Calculations on the (110) surface of pyrite PdN2 (space group Pa-3) (6.9 Å film) with DFT (LDA) (remark: doubtful: a label or description may not fit the structure that was computed) yield an electron work function of 5.13 eV.

With PET-OMat-S (machine-learned potential), we obtain for SnGe3CSi7 (space group Cm) an E_form of 0.22 eV per atom.

Calculations on the (100) surface of TiNb2 (space group I4/mmm) (11.4 Å film) with r²SCAN+SOC yield an electron work function of 3.56 eV.

Calculations on a (10-10)-oriented surface of hexagonal Pd6Ge2Sb (space group P-62m, #189) (thickness t = 6.2 Å) with r²SCAN+SOC yield a density of states within about 0.2 eV of the Fermi energy of 0.311 states/eV per atom.

Calculations on a (110)-oriented surface of orthorhombic Y2Ni3 intermetallic (space group Cmce, #64) (thickness t = 8.8 Å) with vdW-DF-cx yield an electron work function of 3.46 eV.

With DFT-r2SCAN, we obtain for a neutral Te vacancy in TiPd9Te2 (space group P4/mmm) (24-atom cell, from the pure elements) a defect formation energy of 1.60 eV.

With MVS, we obtain for a Ni-on-Cu substitution in cubic YbPdCu4 intermetallic (space group F-43m, #216) (1 of 16 replaced) a density of states within about 0.4 eV of the Fermi energy of 0.292 states/eV per atom.

With WC, we obtain for tetragonal tantalum niobium silicide (Ta2NbSi2) (space group P4/mbm, #127) (remark: doubtful: it includes the strain energy of another functional's geometry) an E_form of -0.62 eV per atom.

With DFT-PBEsol, we obtain for rhombohedral B2CV6 (space group R-3, #148) a density of states within about 0.4 eV of the Fermi energy of 0.772 states/eV per atom.

Calculations on a (001)-oriented surface of monoclinic Co5Ni2 intermetallic (space group C2/m, #12) (thickness t = 5.4 Å) with EAM (force field) yield a surface energy γ of 3.23 J/m^2.

With DD-PBE0, we obtain for a S-on-Se substitution in cubic potassium silver zirconium selenide (KAg3ZrSe4) (space group P-43m, #215) (1 of 16 replaced) a theoretical width of the largest electronic gap close to E_F of 2.522 eV and a theoretical HOMO-LUMO energy gap ΔE_HL of 2.522 eV.

With DFT-r2SCAN, we obtain for a (100)-oriented surface of tetragonal Pt2PdNi6 intermetallic (space group P42/mnm, #136) (thickness t = 15.3 Å) a density of states within about 0.2 eV of the Fermi energy of 0.966 states/eV per atom, an electron spin polarization in an energy window around E_F of -70.14 % and a maximum local spin moment of 1.101 Bohr magnetons.